Computed values

dilanthanum tritelluride (Fddd, no. 70) by r²SCAN (remark: doubtful: it includes the strain energy of another functional's geometry) -> E_form -1.82 eV per atom [experimental value: La2Te3 (I-43d): formation enthalpy = -784.9 kJ/mol]
Mg₂PbCl₆ (P3̄1m, no. 162), +3% biaxial strain in the (0001) plane, other dimensions held by TM -> calculated band-gap energy 4.30 eV
BiSbTe (Pnma, no. 62) by TPSS (remark: doubtful: the gap is so narrow that the bands may be crossed or inverted) -> calculated band-gap energy 0.02 eV
hafnium trisulphide (Cmcm, no. 63), +2% biaxial strain in the (010) plane by PET-MAD-S 1.6+D3(BJ) (machine-learned potential) -> mean atomic volume 21.3 Å³ per atom
beta1-potassium hexafluorouranate(IV) by HSE -> largest atomic spin magnetic moment 1.699 μB
trimagnesium dinitride (P3̄m1, no. 164), +3% biaxial strain in the (11-20) plane, other dimensions held by mBJ -> me* 0.24 m_e
Ni₂Cr₃O₈ (Cmc2₁, no. 36) by PBE+U -> mean atomic volume 10.7 Å³ per atom
Ca₃Cu₂Hg₂P₄ (P3̄m1, no. 164) by r²SCAN -> polycrystalline shear modulus in the Voigt-Reuss-Hill approximation 35.01 GPa, isotropic Young's modulus in the Voigt–Reuss–Hill (VRH) scheme 89.43 GPa, elastic constant C11 153.9 GPa, elastic constant C12 47.81 GPa, elastic constant C13 33.16 GPa
Ca₂MnO₃ (Immm, no. 71), +1.2% uniaxial strain along [010] by r²SCAN (remark: doubtful) -> directionally averaged hole effective mass (harmonic mean) 5.585 m_e
A15 Cr₃Ge by M06-SX -> electronic density of states near the Fermi level (within about 0.2 eV) 0.400 states/eV per atom
CoPtPd2 (I-4m2), on the lattice of CoPtNi2 by r²SCAN (remark: doubtful) -> electronic density of states near the Fermi level (within about 0.2 eV) 0.821 states/eV per atom, mean carrier speed at the Fermi energy 3.910 10⁵ m/s
CdRuNi₂C (P4/mmm, no. 123) by LAK -> electronic density of states near the Fermi level (within about 0.2 eV) 0.353 states/eV per atom
ordered Ir₂Mg₀.₅Zn₀.₅Al (I4/mmm, no. 139) by GGA-PBEsol -> electronic density of states near the Fermi level (within about 0.2 eV) 0.310 states/eV per atom
ordered Hg₀.₃₇₅Cd₀.₆₂₅S₀.₈₇₅Se₀.₁₂₅ (P3m1, no. 156) by GGA-PBEsol -> E_form -0.44 eV per atom
GdSiO (R3̄m, no. 166) by MACE-MPA-0 (machine-learned potential) -> min. optical phonon freq. at Γ (imag. as negative) 94.14 1/cm
Ti2MoGe6 (C222), +0.5% biaxial strain in the (001) plane by SevenNet-l3i5 (machine-learned potential) -> mean atomic volume 16.1 Å³ per atom
CO2 (Pbcn), at 1.5 GPa by r2SCAN+rVV10 (remark: doubtful) -> directionally averaged hole effective mass (harmonic mean) 2.407 m_e
silver tetrathioarsenate (Pmn2₁, no. 31), at 1 GPa by GGA-PBEsol -> directionally averaged hole effective mass (harmonic mean) 0.226 m_e
PdAuSb₂ (P3̄m1, no. 164), at 2 GPa by LDA -> electronic density of states near the Fermi level (within about 0.2 eV) 0.406 states/eV per atom, mean carrier speed at the Fermi energy 7.706 10⁵ m/s
RbKCdTe (F-43m) by r²SCAN -> directionally averaged hole effective mass (harmonic mean) 0.469 m_e, polycrystalline shear modulus in the Voigt-Reuss-Hill approximation 8.68 GPa, isotropic Young's modulus in the Voigt–Reuss–Hill (VRH) scheme 21.85 GPa, elastic constant C11 23.12 GPa, elastic constant C12 10.98 GPa
Mn₂Co₃Zn (P3̄m1, no. 164) by r²SCAN (remark: doubtful: it includes the strain energy of another functional's geometry) -> E_form -0.01 eV per atom
1T-titanium(IV) telluride (P3̄m1, no. 164), -0.5% uniaxial strain along [11-20] by r2SCAN+D3(BJ) -> electronic density of states near the Fermi level (within about 0.2 eV) 0.423 states/eV per atom, mean carrier speed at the Fermi energy 4.068 10⁵ m/s, strain energy Es 0.143 meV/atom, σ_uniaxial (tensile > 0) -0.351 GPa
FeMn₂Si₂ (Immm, no. 71), on the lattice of FeTi2Si2 by GGA-PBEsol -> polycrystalline longitudinal elastic wave velocity vl 5.218 km s⁻¹, vt (polycrystal) 3.015 km s⁻¹, Debye temperature from elastic constants 418.2 K
ordered Hf₀.₈Zr₀.₂Se₁.₆Te₀.₄ (P3m1, no. 156) by rVV10 -> calculated band-gap energy 0.00 eV
Na₂VS₂F (C2/m, no. 12) by PBEsol+SOC -> net magnetization 0.00 μB/atom
AgFe2SbTe4 (I-42m) by r²SCAN (remark: not the ground state) -> density ρ 5.651 g/cm3, average nearest-neighbor distance ⟨dNN⟩ 2.677 Å, a-axis lattice constant 6.321 Å
MnPt₂Al (Cmmm, no. 65) by LDA (remark: not the ground state; without LO-TO splitting) -> highest optical phonon frequency at Γ 291 1/cm
NbMo₄ (C2/m, no. 12) by r²SCAN -> a-axis lattice constant 13.10 Å, lattice constant b 4.495 Å, cell length c 2.756 Å, density ρ 9.849 g/cm3, average nearest-neighbor distance ⟨dNN⟩ 2.719 Å, conventional-cell β 97.92 °
CaTa₂Sb₂O₁₁ (Cm, no. 8) by GGA-PBEsol -> me* 0.47 m_e
HfFeZn₄ (F4̄3m, no. 216) by HSE -> calculated Eg^dir 0.240 eV
TiIr₂Ge (Fm3̄m, no. 225) by PET-OMat-S (machine-learned potential) (remark: without LO-TO splitting) -> highest optical phonon frequency at Γ 199 1/cm
Sr₃MgFe₂O₉ (P3̄m1, no. 164) by r²SCAN -> mean atomic volume 11.3 Å³ per atom